Calculated properties

formula & case & functional & remark & result \\
\hline
t-phase Hf₀.₅Zr₀.₅O₂ (P42/nmc) with 18.8% Sm (cation-site basis) and 4.69% compensating O vacancies (O-site basis) & zero stress, one Hf₁₃Zr₁₃Sm₆O₆₁ special quasirandom structure (SQS) & r2SCAN+rVV10 & the tetragonal cell is distorted, and is tetragonal only on average; nearer to cubic than to tetragonal & mean BEC of Sm 4.08 e; mean BEC of Hf 5.25 e; mean BEC of Zr 5.36 e; mean BEC of O -2.66 e \\
polar orthorhombic (Pca21) HfO2 with Sm on 6.25% of the cation sites and compensating vacancies on 1.56% of the O sites & stress-free, one quasi-random Hf30Sm2O63 cell & r2SCAN+rVV10 & - & mean BEC of Sm 4.09 e; mean BEC of Hf 5.18 e; mean BEC of O -2.59 e \\
polar orthorhombic ZrO₂ (space group 29) with cation-site Sm at 12.5% and compensating O vacancies on 3.12% of the O sublattice & zero stress, one Zr₂₈Sm₄O₆₂ special quasirandom structure (SQS) & r2SCAN+rVV10 & a more distorted form of the stress-free polar phase is lower & mean BEC of Sm 4.10 e; mean BEC of Zr 5.30 e; mean BEC of O -2.66 e \\
polar orthorhombic Hf₀.₅Zr₀.₅O₂ (space group 29) with cation-site Sm at 12.5% and compensating O vacancies on 3.12% of the O sublattice & zero stress, one Hf₁₄Zr₁₄Sm₄O₆₂ special quasirandom structure (SQS) & r2SCAN+rVV10 & the polar phase is strongly distorted & mean BEC of Sm 4.07 e; mean BEC of Hf 5.20 e; mean BEC of Zr 5.32 e; mean BEC of O -2.64 e \\